Simulation summary

tetragonal ordered Ga$_{0.5}$Al$_{0.5}$Sb(100) surface [P$\bar{4}$m2], 6.5 Å thick film
functional: PBEsol
⟨d$_{NN}$⟩: 2.658 Å
separation of the film's two opposite outermost atomic planes: 4.886 Å
shortest nearest-neighbor distance: 2.642 Å